First-principles data

transition-state theory on rev-vdW-DF2//r²SCAN+rVV10 predicts that MoO2Cl2 adsorbed on a full inhibitor layer of (dimethylamino)trimethylsilane (bound by SiMe3(NMe2) → SiC3H9* + C2H6N*; 0.7 per nm²) on dried a-SiO2 with strained, exposed Si sites and 1.4 free OH/nm² (1.45 nm² slab cell, gas phase at 10 Pa) (remark: not checked against measurements; one patch of a glass that a learned potential made; the slab has a lower form; with estimated vibrations) has a log10(equilibrium coverage) of the molecularly adsorbed species at 400 °C, as a fraction of sites and with reactions neglected of -7.7.

transition-state theory on r²SCAN+rVV10 gives tetrakis(dimethylamido)zirconium adsorbed on a full inhibitor layer of acetic acid (bound by AcOH → C2H3O2* + ½ H2; 7.4 per nm²), less one molecule per cell, on W (110), bare (1.48 nm² slab cell, gas phase at 10 Pa) (remark: not checked against measurements; with estimated vibrations) a log10(equilibrium coverage) of the molecularly adsorbed species at 250 °C, as a fraction of sites and with reactions neglected of -10.5.